rhombohedral Na$_2$TaBiO$_6$ [R3], Ti substitutional on Bi, 1 out of 4 / r2SCAN+rVV10 / net spin moment of the cell: 1 μB / largest spin moment on one atom: 0.117 μB
trigonal UV$_2$O$_6$ [P-31m], (11-20) face, 7.4 Å slab / PBEsol (remark: doubtful) / calculated band gap: 0.00 eV
monoclinic Zr$_2$Co$_3$Si$_5$ [C2/c], neutral Si-on-Co antisite defect (5-fold site), 40-atom supercell, referenced to the pure elements / PBEsol / formation energy: 2.89 eV
monoclinic ordered Ta$_{0.5}$Nb$_{0.5}$W$_{0.5}$Mo$_{1.5}$ [P2$_1$/m], (100) face, 13.5 Å slab / HSEsol / calculated band gap: 0.00 eV
tetragonal MgLa$_2$SiO$_6$ [I4/m], Li substitutional on Mg, 1 out of 4 / r2SCAN / lattice constant a: 5.371 Å / lattice constant c: 7.623 Å / mean distance from the doped site to its 6 nearest neighbours: 2.049 Å / change in volume per atom: -0.255 %
monoclinic Hf$_3$PtS$_8$ [C2/m], As substitutional on S (site 3 of 4), 1 out of 24 / r2SCAN+D3(BJ) / lattice constant a: 13.31 Å / lattice constant b: 3.622 Å / lattice constant c: 12.21 Å / mean distance from the doped site to its 3 nearest neighbours: 2.629 Å / change in volume per atom: -0.039 %
tetragonal Au$_9$Ag$_2$Sn [P4/mmm], neutral Sn-on-Au antisite defect (site 3 of 4), 24 atoms per supercell / HSE06 / density of states within about 0.4 eV of the Fermi level: 0.254 states/eV per atom
Mg6La2Ge3, (10-10) film, about 7 Å thick (on the ordered crystal's own axes), with Sn for the outermost Ge / v2-sregTM / density of states within about 0.2 eV of the Fermi level: 0.535 states/eV per atom